First-principles data

Task: estimate the r²SCAN on r²SCAN+rVV10 geometries result for intact adsorbed Ta(NMe2)5 on HfO$_2$($\bar{1}$11) (monoclinic, hydroxylated, 2.3 terminal OH nm⁻² + 2.3 bridging OH nm⁻²) (surface coverage 0.76 nm⁻²) (remark: at best metastable, as a reacted form is lower).
Answer: vacuum-level shift upon adsorption (vs. the adsorbate-free surface) -0.37 eV

Task: estimate the HSE06 ΔSCF result for an O atom (bonded to 2 Si at 1.61 to 1.62 Å with an angle of 136°; 2.1 Å from the defect's centre; 0.3 Å into the Si from the interface) at a regular Si-Si bond with added Cl (charge +1; 1.5 Å into the Si from the interface) in a stack of SiO2 on Si(001) (model 2) (remark: atoms' shifts narrowly missed their lab check; one small model of the interface; the named bond stays whole, and another breaks; includes this model's interface dipole).
Answer: core-level shift (CLS) of O 1s from its mean binding energy inside the pristine (defect-free) amorphous SiO$_2$ -0.20 eV

Q: What does r²SCAN give for Hf$_{0.5}$Zr$_{0.5}$O$_2$ in the antipolar Pbca structure with a cation-site Si doping level of 6.25% (in-plane cell vectors of the polar phase's (111) plane scaled by 0% biaxial strain, own orientation of lowest energy, one special quasi-random Hf$_{15}$Zr$_{15}$Si$_2$O$_{64}$ cell) (remark: not checked against measurements)?
A: The min(a$_{pc}$, b$_{pc}$, c$_{pc}$) is 5.032 angstrom, the intermediate pseudo-cubic cell parameter is 5.075 angstrom and the largest of the three pseudocubic cell lengths is 5.232 angstrom.

Q: What does B2GP-PLYP-D3(BJ)//ωB97X-D3(BJ) give for electron-impact ion-pair formation from gas-phase BH(NH$_2$) yielding BH⁺ and NH$_2$⁻ (remark: not checked against measurements)?
A: The minimum energy thermochemically required for the reaction at 0 K is 13.99 eV.

Q: What does transition-state theory on HSE06-D3(BJ)//r²SCAN+rVV10 give for the reaction Ru(tmm)(CO)3 → Ru(tmm)(CO)2* + CO (Ru(tmm)(CO)3 = tricarbonyl(trimethylenemethane)ruthenium) at a full inhibitor layer of butylamine (bound by BuNH2 → C4H11N*; 1.7 per nm²) on amorphous Si3N4 with 4.3 NH2 and 4.3 NH per nm² (1.16 nm² cell, gas at 10 Pa) (remark: not checked against measurements; an unconfirmed saddle; its edge-sharing tetrahedra may be unusually reactive; one patch of a glass that a learned potential made; the reference layer relaxed to a lower form; the slab has a lower form; with estimated vibrations)?
A: The log10 k$_{fwd}$ (k$_{fwd}$ in s⁻¹, adsorbed reactant) at 250 °C is -4.9.

Task: estimate the HISS result for O vacancy near the amorphous Al$_2$O$_3$/amorphous SiO$_2$ interface (1.4 Å from interface 2 in a-SiO$_2$, coordinated by 1 Al and 1 Si) (remark: one site in one model; not converged with the cell's size; the same calculation in HSE06 missed its lab check).
Answer: disproportionation energy U_eff for 2 D^q → D^(q+1) + D^(q−1), q = +1 -1.41 eV

Q: What does DFT-LDA give for the tetragonal P42/nmc phase of HfO$_2$ in which zirconium replaces 75% of the cations and fills consecutive cation planes normal to the polar phase's a axis one at a time (fully relaxed Zr$_{24}$Hf$_8$O$_{64}$ supercell) (remark: the same calculation in r2SCAN+rVV10 missed its lab check)?
A: The energy relative to the polar orthorhombic Pca2_1 phase is 24.9 meV per formula unit.

Q: What does r²SCAN+rVV10//rev-vdW-DF2 give for splitting of MoO(CH$_3$)F$_3$* into co-products MoOF$_3$* and CH$_3$* on the (110) face of molybdenum (remark: this method puts whole depositions too far uphill)?
A: The reaction energy relative to isolated adsorbed species, without coadsorbate interactions is -0.68 eV.

Task: estimate the r²SCAN + dilute-defect thermodynamics result for a Re-on-Al antisite (Re$_{\mathrm{Al}}$) in Al$_6$Re in Cmcm (special position of multiplicity 8 on a ..m mirror plane) (remark: not checked against measurements).
Answer: apparent defect formation energy at 300 °C, stoichiometric composition 3.08 eV, effective defect formation energy E$_f$,eff from the local Arrhenius slope of concentration at 300 °C, off-stoichiometric with 0.2 at.% excess Al 4.33 eV and effective defect formation energy E$_f$,eff from the local Arrhenius slope of concentration at 300 °C, off-stoichiometric with 0.2 at.% excess Re 1.14 eV

Task: estimate the ωB97M-V//PBE0-D3(BJ) result for the gas-phase reaction IrBr3 + NH3 → IrBr2(NH2) + HBr (remark: not checked against measurements; unsure, as CCSD(T) disagrees; a ground state's spin is unsure).
Answer: molar enthalpy of reaction, Δ_rH_m, at 298 K 16.4 kJ mol⁻¹, Gibbs energy change on reaction at 298 K and 1 bar 22 kJ mol⁻¹, Gibbs energy change on reaction at 500 K and 1 bar 24 kJ mol⁻¹ and Gibbs energy change on reaction at 700 K and 1 bar 25 kJ mol⁻¹

Q: What does B2GP-PLYP-D3(BJ)//ωB97X-D3(BJ) give for gaseous AlMe2(NH2) (name: amidodimethylaluminium)?
A: The vertical ionisation energy (VIE) is 9.61 eV.

Task: estimate the rev-vdW-DF2 result for an overlayer of PF$_3$ on the Mo/N-terminated (001) surface of β-Mo$_2$N (supercell area of 1.08 nm²) (remark: not checked against measurements).
Answer: E$_{ads}$ per adsorbate at 5.6 nm⁻² (average, negative = bound) -1.34 eV